{"compound": "adsorbed PH₃ on clean RuO₂(110)", "system": "0.85 intact molecules per nm²", "method": "vdW-DF2", "remark": "at best metastable, as a reacted form is lower in r2SCAN+rVV10", "d_min(P_ads-Ru_surf) [Å]": 2.44}